Simulation summary

[Sb(C₆H₄O₂)(OH)₄]- in aqueous media, octahedral, singlet, ligand bound by 2 phenolic O; ligand, in any protonation state: catecholate | B3LYP-D4/C-PCM with 12 explicit outer waters | average Sb–O_phenol distance: 2.067 Å | average Sb–O distance to the hydroxo ligands: 2.000 Å | number of H-bonds donated to outer-shell waters: 4 | count of accepted hydrogen bonds from outer-sphere water: 7